Computed values

formula & space group & theory & remark & highest zone-center phonon frequency [cm-1] \\
\hline
SrZnOTe & P63mc & GGA-PBEsol & without LO-TO splitting & 568 \\